{"compound": "CoCu", "space_group": "P4/nmm", "system": "at 10 GPa", "method": "PET-OMat-S (machine-learned potential)", "H − H(P-3m1) [meV atom⁻¹]": 32.87}